Zr2N2Se (#194), (10-12) face, Zr-terminated, with N beneath, from the bulk band edges by HSE06 -> CBM depth below vacuum 3.10 eV
C12H8Hg2I4N6 (#2), (100) face, I-terminated, with H, CH, CH, C, N and Hg beneath, from the bulk band edges by r2SCAN+rVV10 -> CBM depth below vacuum 5.17 eV
AgZn3InS5 (#1), (021) face, AgZn3InS4-terminated, with S beneath, from the bulk band edges by HSE06 -> CBM depth below vacuum 4.12 eV
InGeS3 (#162), (10-13) face, S-terminated, with S, Ge (out of GeS), S (out of GeS), In, S and S beneath, from the bulk band edges by HSE06 -> CBM depth below vacuum 4.70 eV
Ba4Bi2O9 (#2), (10-2) face, O-terminated, with Ba2Bi4O8 beneath, from the bulk band edges by HSE06 -> CBM depth below vacuum 3.45 eV
MgP2 (#96), (101) face, terminated by Mg (out of MgP), with P (out of MgP) and P beneath, from the bulk band edges by HSE06 -> CBM depth below vacuum 3.25 eV
Ag3CuIn4Te8 (#81), (101) face, terminated by 2 Te, with 2 In beneath, from the bulk band edges by HSE06 -> CBM depth below vacuum 4.43 eV
K2PO3F (#62), (101) face, F-terminated, with F beneath, from the bulk band edges by HSE06 -> CBM depth below vacuum 0.72 eV
GeSbTe3 (R-3), (10-17) surface, ending in half a plane of Te over Te (out of SbTe), Ge, Sb (out of SbTe), Te, half a plane of Te and Te, from the bulk band edges by HSE06 -> CBM depth below vacuum 4.32 eV
CrSnO4 (#14), (010) face, O-terminated, with O and CrSn beneath, from the bulk band edges by r²SCAN -> CBM depth below vacuum 6.31 eV
YB3O6 (#72), (010) face, B-terminated, with O beneath, from the bulk band edges by r²SCAN -> CBM depth below vacuum 2.03 eV
Sr2MgTeO6 (C2/m), (31-1) surface, ending in O over O, from the bulk band edges by r²SCAN -> CBM depth below vacuum 3.31 eV
ordered Cd0.5Zn0.5SiAs2 (#82), (001) face, terminated by a half-occupied layer of CdSi, with 2 As beneath, from the bulk band edges by r²SCAN -> CBM depth below vacuum 3.36 eV
PbF4 (#139), (001) face, F-terminated, with PbF2 beneath, from the bulk band edges by HSE06 -> CBM depth below vacuum 8.43 eV
ordered MgTe0.5Se0.5 (#8), (30-1) face, Mg-terminated, with Mg2Te2Se2 beneath, from the bulk band edges by HSE06 -> CBM depth below vacuum 3.26 eV
TiAuIn (#216), (100) face, TiIn-terminated, with Au beneath, from the bulk band edges by HSE06 -> CBM depth below vacuum 4.01 eV
AgAsS (#62), (101) face, S-terminated, with Ag beneath, from the bulk band edges by r²SCAN -> CBM depth below vacuum 4.60 eV
Tl3PO4 (P63), (11-20) surface, ending in Tl over Tl, from the bulk band edges by r²SCAN -> CBM depth below vacuum 2.24 eV
ordered AlAs0.5P0.5 (#122), (102) face, Al2AsP-terminated, with Al2AsP beneath, from the bulk band edges by HSE06 -> CBM depth below vacuum 3.84 eV
LiHSO4 (#14), (010) face, terminated by Li (out of LiO), with O (out of LiO) and O beneath, from the bulk band edges by r2SCAN+rVV10 -> CBM depth below vacuum 1.00 eV
orthorhombic MgGeN2, (010) face, N-terminated, with MgGe beneath, from the bulk band edges by HSE06 -> CBM depth below vacuum 2.29 eV
Ba4MnGa2S6F4 (#64), (001) face, terminated by a half-occupied layer of F, with Ga beneath, from the bulk band edges by r²SCAN -> CBM depth below vacuum 2.52 eV
AgIn3P2Se2 (#115), (114) face, AgIn3P2Se2-terminated, with AgIn3P2Se2 beneath, from the bulk band edges by HSE06 -> CBM depth below vacuum 4.67 eV
AgCuGa2Se4 (#82), (101) face, Cu-terminated, with Se beneath, from the bulk band edges by HSE06 -> CBM depth below vacuum 4.41 eV